First-principles data

HSE06 + SOC gives electrons in Li2BeSiO4 (Pc) a Seebeck coefficient at 300 K (doping 1e+18 per cm³) of -419 μV/K, a Seebeck coefficient at 300 K (doping 1e+19 per cm³) of -227 μV/K and a Seebeck coefficient at 300 K (doping 1e+20 per cm³) of -76 μV/K. r²SCAN + SOC predicts that electrons in CuNbS3 (Pnma) (remark: The undoped crystal's own electrons and holes change the coefficient by 10 μV/K or more up to 10¹⁹ per cm³ at 600 K and up to 10²⁰ at 900 K, and the second set's often at heavier doping and lower temperature too. Those values, of which some even have their sign reversed, hang on the gap, and on giving electrons and holes the same relaxation time. r2SCAN usually makes a gap too narrow. HSE06 gives these bands a gap of 1.01 eV) has a Seebeck coefficient at 300 K (doping 1e+18 per cm³) of -636 μV/K, a Seebeck coefficient at 300 K (doping 1e+19 per cm³) of -438 μV/K, a Seebeck coefficient at 300 K (doping 1e+20 per cm³) of -244 μV/K and a Seebeck coefficient at 300 K (doping 1e+21 per cm³) of -75 μV/K.